Simulation summary

Mo3Al in Pm-3n, cubic, Cl_i diffusion, rate-limiting transition state for 3D diffusion, Cl with 1 Al and 3 Mo neighbors | r2SCAN | q_Bader(Cl): -1.12 e | volume of the Cl atom's Bader basin: 14.1 Å3
single Mn atom on freestanding 1H-phase WS2 monolayer with two S vacancies on opposite faces at nearest sites, adsorption minimum, periodically repeated 79-atom sheet | HSE06+rVV10 on r2SCAN+rVV10 geometries | HOMO energy referenced to vacuum at the atom-bearing face: -5.58 eV | LUMO energy referenced to vacuum at the atom-bearing face: -3.93 eV
formation of In(CH2)(CH3)2 and H2 from In(CH3)3 and a free H atom via gas-phase abstraction | PW6B95-D3(BJ)//ωB97X-D3(BJ) (remark: the same calculation in ωB97M-V missed its lab check on activation energies) | H(TS) − H(separated reactants) at 298 K on the doublet (S = 1/2) surface: 23.8 kJ/mol
a-SiO2 with a surface OH coverage of 4.1 per nm², tetraisopropoxohafnium adsorbed on a full inhibitor layer of acetic acid (bound by AcOH + OH* → C2H3O2* + H2O; 3.4 per nm²), slab cell with a surface area of 1.45 nm² | transition-state theory on HSE06-D3(BJ)//r2SCAN+rVV10 (remark: not checked against measurements; one patch of a glass that a learned potential made; the slab has a lower form; with estimated vibrations) | Arrhenius desorption activation energy of the intact molecule at 250 °C: 1.37 eV | decadic logarithm of the molecular desorption rate constant in s⁻¹ at 150 °C: 6.8 | decadic logarithm of the molecular desorption rate constant in s⁻¹ at 250 °C: 9.9 | decadic logarithm of the molecular desorption rate constant in s⁻¹ at 350 °C: 12.0
Al(CH3CH(CH2)CH3)3 adsorbed on Al-terminated θ-CuAl2(001) precovered with 2.7 CH3CH(CH2)CH3 per nm², 1.83 nm² cell | RPBE//rev-vdW-DF2 (remark: the same calculation in rev-vdW-DF2 missed its lab check on clean surfaces; the layer rearranges into a higher form than its reference, and a lower one may exist; it may split as it lands; the search may have missed a lower arrangement of the layer) | Ead (negative = bound): 2.10 eV
wurtzite GaN in P6_3mc, hexagonal, Zn-on-Ga substitution (Zn_Ga) | r2SCAN | r_min(Zn–N), charge state q = 0: 1.99 Å | off-center distance of the Zn dopant, charge state 0: 0.05 Å | r_min(Zn–N), charge state q = -1: 2.01 Å | off-center distance of the Zn dopant, charge state -1: 0.01 Å
OH/H-terminated Si(100)-(2×1) (one of each per dimer, all OH on the same side of the dimer row), O atom (in C7H6O; bonded to C, and to Si of the surface) of reacted benzaldehyde (inserted into a surface Si-Si bond), adsorbed at an areal density of 0.85/nm² | PBEsol ΔSCF on r2SCAN+rVV10 geometries (remark: not checked against measurements; other products may be lower) | core-level O 1s binding-energy shift (relative to O bonded to C in gaseous benzaldehyde): -1.28 eV
hydrogenated amorphous silicon carbide (a-SiC:H, 42 at.% H, Si40C44H60 cell), reaction Si-CH3 + HCl → Si-Cl + CH4 of one molecule with one Si-CH3 bond, at one 1.89 Å bond picked as typical, with the attacked Si bonded to 3 C and 1 Si, and the leaving C to 3 H and 1 Si at angles of 107°, 107° and 119° to the bond | r2SCAN+rVV10 (remark: the glass is a bond-switching model; the highest of 2 saddles) | ZPE correction to the barrier measured from the separated reactants (free gas and empty glass): 0.13 eV
gaseous ZnHEt, name: ethylhydridozinc | ωB97X-D3(BJ) | Zn–H distance (center to ligand): 1.544 Å | Zn–C distance (center to ligand): 1.952 Å | angle C-Zn-H: 180 deg
isolated system of one neutral zirconium atom and one neutral xenon atom, lowest-energy electronic solution found, interaction potential in units of the bare nucleus–nucleus Coulomb energy | scalar-relativistic r2SCAN (remark: not checked against measurements) | screening function Φ(R = 0.35 Å): 0.0943 | screening function Φ(R = 0.4 Å): 0.0740 | screening function Φ(R = 0.45 Å): 0.0597 | screening function Φ(R = 0.5 Å): 0.0494 | screening function Φ(R = 0.6 Å): 0.0343 | screening function Φ(R = 0.7 Å): 0.0235
gas-phase reaction Zn(NMe2)2 + H2S → Zn(NMe2)(SH) + HNMe2 | transition-state theory on r2SCAN-D4//PBE0-D3(BJ) (remark: not checked against measurements; the reactants first form a complex; the barrier from the reactants' complex may be much higher) | log10 of the pseudo-first-order rate constant in s⁻¹ at 100 Pa of co-reactant and 200 °C: 5.4 | log10 of the pseudo-first-order rate constant in s⁻¹ at 100 Pa of co-reactant and 300 °C: 4.9 | log10 of the pseudo-first-order rate constant in s⁻¹ at 100 Pa of co-reactant and 400 °C: 4.7
gas-phase dissociation c-C3F6O → C2F3O (SMILES F[C]1OC1(F)F) + CF3, parent molecule: hexafluoropropylene oxide | ωB97M-V//ωB97X-D3(BJ) (remark: not checked against measurements) | bond dissociation energy at 0 K: 4.27 eV
the gas-phase dissociative ionization e⁻ + PtCl4 → PtCl3⁺ + Cl + 2 e⁻ | B2GP-PLYP-D3(BJ)//ωB97X-D3(BJ) (remark: not checked against measurements) | thermodynamic threshold energy at 0 K: 11.62 eV
hydroxylated alpha-Al2O3 (0001) carrying 15.3 × 10¹⁴ bridging OH/cm², band of the Si-O stretch of O bonded to two Al and Si (mixed with the skeletal bend at Si bonded to three C and O; one mode per cell) at the reacting site after the step O-H* + SiMe3(NMe2) → O-SiMe3* + HNMe2, A_cell = 1.4 nm² | rev-vdW-DF2 (remark: the product may have lower forms) | average length of the stretching bonds: 1.675 Å
clean TiN(100) surface, reaction [C5HF6O2]* + MoO2Cl2 → Cl* + [C5HF6O2]MoO2Cl* at a full inhibitor layer of hexafluoroacetylacetone (enol) (bound by Hhfac → C5HO2F6* + ½ H2; 2.8 per nm²), slab cell with a surface area of 1.78 nm² | rev-vdW-DF2//r2SCAN+rVV10 (remark: not checked against measurements; its electronic state is in doubt; other bonds change too) | final-state energy with products adsorbed, relative to reactants at infinite separation: 0.64 eV
amorphous InGaZnO4 quenched at 270 K/ps, defect-free | LAK on r2SCAN geometries (remark: such values missed their lab check; a learned potential made the glass) | ensemble average of the mean ¹⁷O C_Q magnitude over 8 quenched structures: 3.51 MHz | ¹⁷O NMR quadrupolar coupling C_Q (mean absolute value, minimum over 8 melt-quench models): 3.28 MHz | ¹⁷O NMR quadrupolar coupling C_Q (mean absolute value, maximum over 8 melt-quench models): 3.76 MHz | scatter (1σ) of the mean size of the quadrupole coupling C_Q of ¹⁷O (over 8 quenched samples): 0.15 MHz | mean size of the quadrupole coupling C_Q of ⁶⁷Zn (mean over 8 quenched samples): 24.2 MHz | mean size of the quadrupole coupling C_Q of ⁶⁷Zn (lowest of 8 quenched samples): 19.5 MHz
an isolated pair of neutral Cl and Ag atoms, lowest electronic state found, relative to the separate atoms | scalar-relativistic MP2 (remark: not checked against measurements) | energy relative to the separated atoms at R = 0.7 Å: 507.8 eV | energy relative to the separated atoms at R = 0.8 Å: 299.4 eV | energy relative to the separated atoms at R = 0.9 Å: 178.8 eV | energy relative to the separated atoms at R = 1 Å: 109.6 eV | energy relative to the separated atoms at R = 1.1 Å: 68.68 eV | energy relative to the separated atoms at R = 1.2 Å: 43.43 eV
gaseous antimony tribromide (SbBr3), Br atom (bonded to Sb; one of 3 alike), one molecule in free space | PBEsol ΔSCF on r2SCAN+rVV10 geometries (remark: its lab check passed, but lacked some of these elements) | Br 3d5/2 binding energy (referenced to the vacuum level, calibrated to one measured line): 75.86 eV | Br 3d5/2 XPS chemical shift referenced to the Br atom bonded to H in the free HBr molecule: -1.50 eV
SiC in F-43m, cubic, (111) cleavage, cleavage between adjacent Si and C planes spaced 1.89 Å apart | r2SCAN (remark: on a k-mesh that may miss the band edges) | calculated Eg with the two halves rigidly pulled apart by 0.15 Å: 1.57 eV | calculated Eg with the two halves rigidly pulled apart by 0.3 Å: 1.27 eV | calculated Eg with the two halves rigidly pulled apart by 0.45 Å: 0.98 eV | calculated Eg with the two halves rigidly pulled apart by 0.51 Å: 0.88 eV | calculated Eg with the two halves rigidly pulled apart by 0.6 Å: 0.76 eV | calculated Eg with the two halves rigidly pulled apart by 0.8 Å: 0.55 eV
the bcc W(110) / about 10 Å of melt-quenched Ti2ON / bcc W(110) junction, the lowest in energy of 3 small samples, listed from the bottom up, close-packed rows parallel | PBEsol + Landauer transport (remark: the same calculation in r2SCAN missed its lab check on sharp joins of pure metals; a learned potential made the glass; the film has reacted with the leads; its magnetic state is unsure) | Sharvin-corrected specific resistance: 5.09 fΩ m² | electron reflection coefficient R (mean): 81.9 % | areal Landauer conductance: 0.1610 ×10¹⁵ S/m²
GeBrI2⁺ + Br + 2e⁻ channel in electron ionization of gaseous GeBr2I2 | CCSD(T)//ωB97X-D3(BJ) (remark: not checked against measurements) | thermodynamic threshold energy at 0 K: 10.66 eV
Ru in P6_3/mmc, hexagonal, B_i diffusion, parallel to [001], where diffusion is fastest, B2H6 and H2 partial pressures of 1 bar each, dilute-solution approximation, ignoring compound formation | RPBE + harmonic transition-state theory on rescaled r2SCAN geometries and vibrations (remark: the same calculation in r2SCAN missed its lab check on diffusivities; beyond the dilute limit, so only a formal value) | base-10 logarithm of the permeability in atoms per meter per second at 400 °C: 9.2 | base-10 logarithm of the permeability in atoms per meter per second at 800 °C: 16.2
amorphous oxide with a metal composition of In:Ga:Zn = 2:2:1, O atom (bonded to 2 In, 1 Ga and 1 Zn at 1.91 to 2.54 Å), undefected host, quenched structure no. 3 | r2SCAN with semicore states (remark: such values missed their lab check; a learned potential made the glass) | ¹⁷O quadrupole coupling C_Q (eQV_zz/h): 3.87 MHz
gas-phase dissociative electron attachment e⁻ + ZnMe(OCH2CF3) → Zn(OCH2CF3) + CH3⁻ | B2GP-PLYP-D3(BJ)//ωB97X-D3(BJ) (remark: not checked against measurements) | thermodynamic threshold energy at 0 K: 3.21 eV
gas-phase dissociative electron attachment e⁻ + ReO3(OMe) → ReO3 + OCH3⁻ | PBE0-D3(BJ)//ωB97X-D3(BJ) (remark: not checked against measurements) | thermodynamic threshold energy at 0 K: 2.73 eV
amorphous Si3N4 with surface densities of 4.3 NH2 and 4.3 NH per nm², reaction N-H* + MoO2Br2 → N-MoO2Br* + HBr at a full inhibitor layer of acetic acid (bound by AcOH + NH2* → C2H3O2* + NH3; 4.3 per nm²), 1.16 nm² periodic slab, gas held at 10 Pa | transition-state theory on HSE06-D3(BJ)//r2SCAN+rVV10 (remark: not checked against measurements; its edge-sharing tetrahedra may be unusually reactive; one patch of a glass that a learned potential made; the slab has a lower form; with estimated vibrations) | Arrhenius parameter Ea for the rate constant from the adsorbed state at 400 °C: 1.51 eV | log10 of the rate constant from the adsorbed state in s⁻¹ at 400 °C: 1.9 | log10(k_rev/s⁻¹) at 400 °C: 9.6 | log10 of the probability of reaction per gas-surface collision at 400 °C: -7.2
amorphous In2O3, O atom (bonded to 4 In; 2.36 Å from the defect) at interstitial H (charge -1; as H on metal; nearest metals In at 1.8 Å, In at 2.0 Å, In at 2.2 Å, In at 3.0 Å and In at 3.4 Å) | HSE06 on r2SCAN geometries (remark: such values missed their lab check; a learned potential made the glass; usually not the lowest form at this charge; includes a lasting rearrangement of the glass) | ¹⁷O quadrupole coupling C_Q (eQV_zz/h): -2.82 MHz
clean Mo(110), reaction MoOF4 → MoOF3* + F* at a full inhibitor layer of acetylacetone (enol) (bound by Hacac → C5H7O2* + ½ H2; 3.3 per nm²), 1.54 nm² periodic slab, gas held at 10 Pa | transition-state theory on optB88-vdW//r2SCAN+rVV10 (remark: not checked against measurements; each molecule is taken to wait as the bound ion; from a constrained structure, not a true saddle; other bonds change too; the adsorbed precursor is ionized, so this holds only at about one per cell; the product can fall back, so it assumes a further step that takes 1 s; the top may be a constrained point on the way into the layer; with estimated vibrations) | log10(r_net / s⁻¹) per site at 250 °C, competing reactions neglected: -7.4 | log10(r_net / s⁻¹) per site at 400 °C, competing reactions neglected: -8.6 | log10(r_net / s⁻¹) per site at 550 °C, competing reactions neglected: -9.4
surface reaction Rh(CH2CHCH2)3_ads → Rh(CH2CHCH2)2(CH2CHCH)_ads + H_ads on Rh(111) with 3.8 × 10¹⁴ cm⁻² of preadsorbed NH, lateral cell area: 1.57 nm² | RPBE//rev-vdW-DF2 (remark: it binds differently on the clean surface) | difference in gas-referenced transition-state energy between the covered and clean surfaces (covered − clean): 0.61 eV
gaseous Al(OH), name: hydroxoaluminium | ωB97X-D3(BJ) | zero-point energy EZP: 0.314 eV
N vacancy close to the Si3N4/GaN interface for the two polar orientations of GaN, 1.5 Å into the amorphous Si3N4 from interface 1, the Ga face, (0001), of GaN against Si3N4, total charge +2, reaction: H in the N vacancy → the vacancy + H on a nearby anion | HISS (remark: one path at one site in one model; not checked against measurements) | Ea,fwd: 1.65 eV | reverse reaction barrier: 2.53 eV | ΔE_rxn: -0.88 eV
added nitrogen atom in amorphous MoN, most stable site in one supercell, with Mo atoms at 2.02, 2.04, 2.09 and 2.13 Å | r2SCAN (remark: a learned potential made the glass) | partial charge on nitrogen from Bader analysis: -1.25 e | est. partial vol. of N: 2.4 Å3 | largest displacement magnitude among host atoms (on Mo): 0.28 Å